## Ni4GeSi [Pmn21], (100) surface, 3.7 Å film
PBEsol results
surface energy per unit area: 2.01 J/m^2

## (100)-oriented Ba5SSe4 surface [Immm], 4.6 Å thick film
MACE-MPA-0 (machine-learned potential) results
surface energy per unit area: 0.43 J/m^2